{"compound": "PdInAgCu", "space_group": "P4mm", "method": "r2SCAN+D3(BJ)-ATM+SOC", "volume [Å^3/atom]": 16.1}